Computed values

compound  symmetry  theory  energy of formation [eV per atom]
Zn2Cd2S3Se  Amm2  r2SCAN  -0.86